First-principles data

According to HSE06, the N_O-V_O associate in cubic yttrium sesquioxide (Ia3̄) (charge 0, spin 1/2, about C1 symmetry, nucleus: Y with 5 O at 2.18 to 2.27 Å, 4.21 Å from the atom with the most spin) (remark: hardly checked against measurements for such a metal; the orbital term is left out, and may be large; the isotropic part lacks core polarization) has an isotropic ⁸⁹Y hyperfine coupling a of -54.8 MHz and an axial ⁸⁹Y hyperfine coupling b (A∥ = a + 2b) of -5.85 MHz.